crystal; symmetry; system; functional; remark; result
β-ZrF4(100) with one added ZrF4 unit; -; reaction ZrCl2* + F* + HCl(g) → ZrCl3* + HF(g) at the added Zr atom (originally bonded to 6 F), 1.54 nm² cell; RPBE//r²SCAN+rVV10; not checked against measurements; energy of reaction for ligand uptake 0.31 eV
α-quartz SiO2; P3221; Fe_i, charge +1, spin 3/2, about C2 symmetry, nucleus: Si with 4 O at 1.59 to 1.64 Å, 2.73 Å from the atom with the most spin; DD-PBE0 on HSE06 geometries; the isotropic part lacks core polarization; "²⁹Si Fermi contact term 1.59 MHz; axial component b of the ²⁹Si hyperfine tensor (A∥ = a + 2b) -0.75 MHz"